Compound; Symmetry; System; Functional; Remark; Result
Ba5Se4Te; I4/m, tetragonal; -; PBEsol; -; orientationally averaged refractive index in the long-wavelength limit 2.382
YGaAl2N4; P-42m, tetragonal; -; PBEsol; -; "orientationally averaged refractive index in the long-wavelength limit 2.458; optical anisotropy Δn (ne − no) 0.034"
AlTe; R-3m, rhombohedral; -; r2SCAN+D3(BJ); -; "orientationally averaged refractive index in the long-wavelength limit 2.653; optical anisotropy Δn (ne − no) -0.331"
Ba3Hf2TiO9; P-3m1, trigonal; -; PBEsol; -; "orientationally averaged refractive index in the long-wavelength limit 2.299; optical anisotropy Δn (ne − no) -0.005"
In3GaAl2P6; Pmm2; -; PBEsol; -; orientationally averaged refractive index in the long-wavelength limit 3.168
InB4N5; Imm2, orthorhombic; -; PBEsol; -; orientationally averaged refractive index in the long-wavelength limit 2.382
MgIn2GeO6; R-3; -; PBEsol; -; orientationally averaged refractive index in the long-wavelength limit 2.117
LuTi2TaO8; I-4m2, tetragonal; -; PBEsol; -; "orientationally averaged refractive index in the long-wavelength limit 2.297; optical anisotropy Δn (ne − no) 0.216"
CsBiS2; R-3m, rhombohedral; -; PBEsol; -; orientationally averaged refractive index in the long-wavelength limit 2.822
Sr2BN2I; R-3m, rhombohedral; -; PBEsol; -; "orientationally averaged refractive index in the long-wavelength limit 2.009; optical anisotropy Δn (ne − no) 0.091"
HfZrO4; P-4m2, tetragonal; at 2.5 GPa; PBEsol; -; "orientationally averaged refractive index in the long-wavelength limit 2.319; optical anisotropy Δn (ne − no) -0.106"
Sn2BO3Br; P321, trigonal; -; PBEsol; -; orientationally averaged refractive index in the long-wavelength limit 2.276
CsScS2; P6_3/mmc, hexagonal; -; PBEsol; -; "orientationally averaged refractive index in the long-wavelength limit 2.482; optical anisotropy Δn (ne − no) -0.218"
Mg2SnGeP4; I-4, tetragonal; -; PBEsol; -; orientationally averaged refractive index in the long-wavelength limit 3.102
KSnAlF6; P1, triclinic; -; r2SCAN; -; orientationally averaged refractive index in the long-wavelength limit 1.560
Cs2RbWO3F3; R3, rhombohedral; -; r2SCAN; -; "orientationally averaged refractive index in the long-wavelength limit 1.602; optical anisotropy Δn (ne − no) -0.055"
CdMg3O4; Cmmm; -; PBEsol; -; orientationally averaged refractive index in the long-wavelength limit 1.965
HgAlSI; P3m1; -; r2SCAN; doubtful; orientationally averaged refractive index in the long-wavelength limit 2.236
CsGaSbH; P3m1, trigonal; -; LDA; doubtful; orientationally averaged refractive index in the long-wavelength limit 3.321
Ba2SrS3; P-3m1, trigonal; -; PBEsol; -; "orientationally averaged refractive index in the long-wavelength limit 2.231; optical anisotropy Δn (ne − no) 0.004"
GaAl4As5; I-4m2, tetragonal; -; PBEsol; -; orientationally averaged refractive index in the long-wavelength limit 3.216
Sr2SF2; P-3m1, trigonal; -; PBEsol; -; "orientationally averaged refractive index in the long-wavelength limit 1.815; optical anisotropy Δn (ne − no) -0.078"
BaMgSF2; P4mm, tetragonal; -; PBEsol; -; "orientationally averaged refractive index in the long-wavelength limit 1.879; optical anisotropy Δn (ne − no) -0.185"
KBaSeBr; P4/mmm, tetragonal; -; PBEsol; -; "orientationally averaged refractive index in the long-wavelength limit 2.014; optical anisotropy Δn (ne − no) -0.167"